Task: estimate the r2SCAN+SOC result for the (10-10) surface of Sc3Pt2Ag3 (space group P-62m) (18.8 Å film) (remark: doubtful: it includes the strain energy of another functional's geometry).
Answer: surface energy γ 1.8 J m-2

Q: What does PET-OMat-S (machine-learned potential) give for the (11-20) facet of rhombohedral MgYPt4Al2 (space group R-3m, rhombohedral) (6.4 Å film)?
A: The surface energy γ is 1.2 J m-2.